At the LAK with a full core hole on r²SCAN geometries level, an O atom (neighbours Ga at 1.81 Å (which has 4 O), Zn at 1.97 Å (4 O), In at 2.08 Å (6 O)) in amorphous InGaZnO4 (quenched structure 6, no defects, broadening of 1 eV, energy axis shifted so the ZnO peak matches experiment) (remark: not checked against measurements; a learned potential made the glass) shows a peak cross-section of the O K-edge absorption (1st of 4 peaks) of 0.87 Mb, a peak cross-section of the O K-edge absorption (2nd of 4 peaks) of 0.96 Mb, a peak cross-section of the O K-edge absorption (3rd of 4 peaks) of 0.76 Mb and a peak cross-section of the O K-edge absorption (4th of 4 peaks) of 0.40 Mb.
According to LAK with a full core hole on r²SCAN geometries, an O atom (neighbours Zn at 1.92 Å (which has 4 O), Zn at 2.01 Å (4 O), Zn at 2.04 Å (4 O), In at 2.09 Å (6 O)) in amorphous In-Zn oxide (In:Zn = 1:3) (defect-free, quenched sample 3, 1 eV broadening, energy scale calibrated to ZnO's measured peak) (remark: not checked against measurements; a learned potential made the glass) has a peak cross-section of the O K-edge absorption (1st of 3 peaks) of 0.85 Mb, a peak cross-section of the O K-edge absorption (2nd of 3 peaks) of 0.81 Mb and a peak cross-section of the O K-edge absorption (3rd of 3 peaks) of 0.74 Mb.